Computed values

## PbCdSe2 (P-4m2)
PBE0@PBE results
calculated energy band gap: 2.04 eV